According to DFT (PBEsol), Rh3AsP (I212121) has an average volume per atom of 14.4 Å3/atom.
According to N12, SrAgZn2Sn (Imm2) has a density of states within about 0.2 eV of the Fermi energy of 0.452 states/eV per atom.
At the PET-OMAD-S (machine-learned potential) level, Ag5Sn (R32, rhombohedral) (+2.4% biaxial strain in the (10-10) plane) (remark: without LO-TO splitting) shows a highest Γ-point phonon frequency of 147 cm^-1.
At the PET-OMat-S (machine-learned potential) level, o-HfO2 (Pca21, orthorhombic) (+1.2% shear strain between [100] and [010]) shows an energy relative to the unstrained structure of 0.611 meV/atom and a shear component of the stress tensor of 1.463 GPa.
According to HSE06 hybrid DFT, α-VIr (Cmmm, orthorhombic) (+2.4% uniaxial strain along [010]) (remark: without LO-TO splitting) has a highest Γ-point phonon frequency of 391 cm^-1.
At the DFT (PBEsol) level, KRhTe2 (P-3m1) shows a theoretical E_gap of 0.46 eV.
According to r2SCAN meta-GGA, VSb2 (I4/mcm) (on the lattice of FeSb2) has a density of states within about 0.2 eV of the Fermi energy of 0.731 states/eV per atom.
At the rev-vdW-DF2 level, Ba2SeTe (P4/mmm) shows a ΔEf of -1.96 eV per atom.